BiSb<sub>3</sub>Se<sub>3</sub>Te<sub>3</sub> (Cm, No. 8), sulfur at the tellurium position (site 3 of 3), 1/9 substitution; HSE06@PBE; calculated largest energy gap near the Fermi level: 0.492 eV; calculated highest occupied to lowest unoccupied eigenvalue gap: 0.492 eV
V3Ga (Cmmm); PBE; V/N: 13.9 Å^3/atom
SiGe5 (I-4m2), (100) surface, 4.0 Å film, hydrogen-capped; HSE06@PBE; EA: 2.55 eV
BiInO<sub>3</sub> (bismuth indate) (Pnma, No. 62), (100) surface plane, 6.1 Å thin film; PBE; EA: 3.77 eV